With HSE06@PBE, we obtain for InGaO3 (C2/m) (under 8 GPa) a calculated VBM–CBM gap of 3.35 eV. Measurements on InGaO3 (β-Ga2O3 type, C2/m) at ambient pressure find a band gap of 3.3 eV (approximate).